DFT results

reidite (zirconium(IV) silicate) in I41/a, electrons in the conduction band by HSE06 + SOC (remark: The electrons are so heavy that they may hop rather than move in bands, which the calculation assumes) → S (600 K, doping 1e+18 cm⁻³) -850 μV/K, S (600 K, doping 1e+19 cm⁻³) -652 μV/K, S (600 K, doping 1e+20 cm⁻³) -453 μV/K, S (600 K, doping 1e+21 cm⁻³) -254 μV/K